Q: What does transition-state theory on ωB97M-V//PBE0-D3(BJ) give for the gas-phase reaction SiHMe(OEt)2 + NH3 → SiHMe(NH2)(OEt) + EtOH (remark: not checked against measurements; the barrier from the reactants' complex may be much higher)?
A: The log10 of the rate per molecule in s⁻¹ under 100 Pa of the co-reactant (200 °C) is -11.1, the log10 of the rate per molecule in s⁻¹ under 100 Pa of the co-reactant (300 °C) is -8.9 and the log10 of the rate per molecule in s⁻¹ under 100 Pa of the co-reactant (400 °C) is -7.3.

Q: What does rev-vdW-DF2 give for CH adsorbed on N-precovered Ru(0001) with 3.9 N atoms per nm² (1.02 nm² cell) (remark: this method missed its lab check on clean surfaces; the search may have missed a lower arrangement of the layer)?
A: The formation energy (against CH4(g) and H2(g)) is 0.97 eV and the change in adsorption energy from the clean surface (positive if weaker) is 0.54 eV.

Q: What does rev-vdW-DF2 give for HI adsorbed on Al/Ni-terminated NiAl(110) (remark: this method missed its lab check; some starts fell apart, so it may be short-lived)?
A: The adsorption energy (negative if bound) is -0.36 eV.

Task: estimate the harmonic transition-state theory on optB88-vdW//rev-vdW-DF2 result for the reaction Sc(N(CH3)2)3* → Sc(CH3NCH2)(N(CH3)2)2* + H* on Al/Sc-terminated Al3Sc(111) (remark: the same calculation in rev-vdW-DF2 missed its lab check on barriers).
Answer: log10 of the forward rate constant in s⁻¹ (200 °C) 6.0, log10 of the forward rate constant in s⁻¹ (300 °C) 7.3, log10 of the forward rate constant in s⁻¹ (400 °C) 8.1, log10 of the backward rate constant in s⁻¹ (300 °C, per site at unit coverages) 6.0 and log10 of the reaction probability per collision from the gas (300 °C) 0.0

Q: What does DFT (r2SCAN) give for a La atom occupying a Zr lattice site (La_Zr) in monoclinic ZrO2 (P21/c) (charge -1, atom: O with 2 Zr at 1.98 to 2.10 Å and 1 La at 2.27 Å, 2.3 Å from the defect)?
A: The Bader charge of O (ground state) is -1.29 e and the change in the Bader charge of O (from the perfect crystal) is 0.01 e.

Task: estimate the a collision-limit estimate on ωB97M-V//PBE0-D3(BJ) result for the gas-phase reaction SnH3(NMe2) → SnH3 + NMe2 (remark: not checked against measurements).
Answer: log10 of an upper bound on the high-pressure rate constant in s⁻¹ (200 °C) -8.8, log10 of an upper bound on the high-pressure rate constant in s⁻¹ (300 °C) -4.1 and log10 of an upper bound on the high-pressure rate constant in s⁻¹ (400 °C) -0.8

Q: What does optB88-vdW//rev-vdW-DF2 give for the reaction acac* + CH3CH2OH* → Hacac* + CH3CH2O* on Ni(111) (Hacac: acetylacetone (enol), acac: acetylacetonate) (remark: the same calculation in rev-vdW-DF2 missed its lab check; a lower minimum lies just before the saddle)?
A: The activation barrier from the separately adsorbed reactants is 0.15 eV.

Q: What does ωB97M-V/SMD//B3LYP-D4 give for H2O2-induced Si–Ge bond oxidation in aqueous medium for a cluster mimicking SiGe beneath a native oxide film (Si(OSiH3)3-GeH3) (3 further explicit waters, etchant at 1 mol/L, an alternative to the lowest path found, multistep oxidation) (remark: this method missed its lab check; a structure keeps a stray imaginary mode; ωB97M-V's barriers for Ge and SiGe are far above those from measured etch rates)?
A: The Gibbs energy barrier at 25 °C (largest rise from the reactants or any minimum reached first) is 112.1 kJ/mol.